Simulation summary

crystal  space group  case  method  result  observed
RbAg3S2  C2/m  P substituting for S (site 2 of 2), 1 in 12  HSE06  theoretical widest band gap in the vicinity of the Fermi level 0.809 eV; theoretical HOMO-LUMO energy gap ΔEHL 0.000 eV  -
Ta₅Nb₃C₈  #123  neutral Nb vacancy (site 1 of 2), 32-atom supercell  r²SCAN  average outward breathing displacement of the defect's nearest neighbours 0.010 Å; maximum host-atom displacement Δr_max 0.065 Å  -
chalcopyrite CdSiAs₂  -  Mn substitutional on Si, dopant: Mn, 25%  MGGAC  theoretical widest band gap in the vicinity of the Fermi level 0.701 eV; theoretical HOMO-LUMO energy gap ΔEHL 0.000 eV  undoped CdSiAs2 (chalcopyrite, I-42d): band gap 1.55 eV (298 K, direct)
orthorhombic MgGeN₂  -  -  PBEsol  electron band mass 0.24 m_0  -